Compound, Case, Method, Remark, Formation energy referenced to solid Ru [eV], ΔE_ads relative to the clean surface (positive = weaker adsorption) [eV]
atomic Ru adsorbed on Ru(0001) precovered with 7.9 SiF per nm², 1.02 nm² cell, RPBE//rev-vdW-DF2, the same calculation in rev-vdW-DF2 missed its lab check on clean surfaces; the layer has a lower arrangement that the search missed; the search may have missed a lower arrangement of the layer, 0.61, -0.63